one Br atom on free-standing monolayer h-BN with a four-atom hole (one N and its three neighbours) whose 6 rim atoms are replaced by O, at a site away from the opening by r2SCAN+rVV10 -> separation from the middle plane of the host sheet 2.73 Å, off-center distance from the middle of the defect, parallel to the surface 4.96 Å, d$_{min}$(guest Br–sheet N) 2.70 Å
(100)-oriented 180° domain wall in tetragonal PbTiO$_{3}$, +2% biaxial strain, ⊥ P$_{s}$ by r2SCAN+rVV10 (remark: this method missed its lab check) -> domain wall width 2ξ from a tanh fit 4.8 Å